Simulation summary

BiInS₂ (P-6m2) was studied in PBE, where its density of states within about 0.2 eV of the Fermi level equals 0.220 states/eV per atom and its mean Fermi velocity equals 3.821 10⁵ m/s.
AlB2-type B₂Nb (P6/mmm) was studied in PBEsol, where its density of states within about 0.2 eV of the Fermi level equals 0.330 states/eV per atom, its mean Fermi velocity equals 8.351 10⁵ m/s, its shear modulus (Hill average) equals 220.8 GPa, its Young's modulus (Hill average) equals 532.8 GPa, its elastic constant C11 equals 621.2 GPa and its elastic constant C12 equals 121.4 GPa. When it is measured, the Young's modulus is 650 GPa (hexagonal).
Within PBEsol, MnPtSi (F-43m) is found to have a density of states within about 0.2 eV of the Fermi level of 0.358 states/eV per atom, a mean Fermi velocity of 5.547 10⁵ m/s, a spin polarisation near the Fermi level of 65.88 % and a largest spin moment on one atom of 3.084 μB.
Within PBEsol, TiNbCrN3 (P3m1) is found to have a density of states within about 0.2 eV of the Fermi level of 0.408 states/eV per atom, a spin polarisation near the Fermi level of -10.49 % and a largest spin moment on one atom of 2.218 μB.
Within r2SCAN, Pt (Fm-3m) is found to have a density of states within about 0.2 eV of the Fermi level of 1.760 states/eV per atom, a mean Fermi velocity of 4.317 10⁵ m/s, a shear modulus (Hill average) of 53.56 GPa, a Young's modulus (Hill average) of 150.8 GPa, an elastic constant C11 of 331.5 GPa and an elastic constant C12 of 242.6 GPa. Experimentally, it has a shear modulus of 61 GPa (polycrystal, 291 K, pure, cast), a Young's modulus of 168 GPa (fcc), a C11 of 346.7 GPa (single crystal, 300 K) and a C12 of 251 GPa (cubic, single crystal, 298 K).
Si₄TaTi₂Zr (Cmmm) (under biaxial strain of -2.25% in the (001) plane, other dimensions fixed) was studied in PBEsol, where its density of states within about 0.2 eV of the Fermi level equals 0.543 states/eV per atom, its energy relative to the unstrained cell equals 14.32 meV/atom and its mean in-plane stress, positive in tension equals -6.749 GPa.
Within r2SCAN, Ni3Cu3Sn2 (Pm) is found to have a density of states within about 0.2 eV of the Fermi level of 0.457 states/eV per atom.
TaNbCN (P63mc) (+1.6% biaxial strain in the (0001) plane) was studied in vdW-DF-C09, where its density of states within about 0.2 eV of the Fermi level equals 0.307 states/eV per atom, its energy relative to the unstrained cell equals 9.935 meV/atom and its mean in-plane stress, positive in tension equals 8.723 GPa.
CrI₂P₂W (P-6m2) was studied in PBE, where its density of states within about 0.2 eV of the Fermi level equals 0.631 states/eV per atom.
Ag2AuSn (Pmmn) was studied in PBEsol, where its density of states within about 0.2 eV of the Fermi level equals 0.293 states/eV per atom.
Within LDA, NiAg3Al3 (Cm) is found to have a density of states within about 0.2 eV of the Fermi level of 0.238 states/eV per atom.
N₅Nb₄ (I4/m) was studied in r2SCAN, where its density of states within about 0.2 eV of the Fermi level equals 0.191 states/eV per atom.